Calculated properties

CsSr3Ge4 in Pmmn, no. 59 by r2SCAN -> shear modulus 21 GPa, Young's modulus 49 GPa
NaZr2TaN4 in R-3m by r2SCAN -> formation energy -1.44 eV/atom
Ca2AgSb in Fm-3m, neutral Ag vacancy, Ag-rich by r²SCAN+rVV10 -> formation energy 0.07 eV
CrTaMo2O10 in P21/m by r²SCAN+U -> density 5.56 g/cm³
OsPd12Pt12Cu7 in Pm-3m by revTPSS -> density 15.71 g/cm³, states at Fermi level 1.19 per eV per atom
LuIn3O6 in Ia-3, no. 206 by r2SCAN -> shear modulus 64 GPa, Young's modulus 169 GPa
Ta4Si2Te5S3 in P1, no. 1 by r²SCAN+rVV10 -> bulk modulus 45 GPa
Ba3NTe in Cmcm, no. 63 by PBEsol -> volume 34.0 Å³/atom
HfMo2O8 in C222 by HSE06 -> calculated band gap 1.41 eV
MgIn4Al2SiP8 in P2, no. 3 by r²SCAN+rVV10 -> formation energy -0.46 eV/atom
Zr3Fe in Pnma by PBEsol -> net magnetic moment 0.00 μB/atom
Cs2SmYS4 in Pmma, no. 51 by r2SCAN -> density 4.42 g/cm³